Task: estimate the DD-PBE0 on HSE06 geometries result for Si on Hf's site next to Sn on Hf's site in monoclinic HfO2 in P21/c (charge +1, spin 1/2, about C1 symmetry, nucleus: Hf with 7 O at 2.04 to 2.21 Å, 2.18 Å from the atom with the most spin) (remark: the isotropic part lacks core polarization).
Answer: Hf-177 isotropic HFCC -18.4 MHz and dipolar ¹⁷⁷Hf hyperfine coupling constant T (A∥ = a_iso + 2T) -0.95 MHz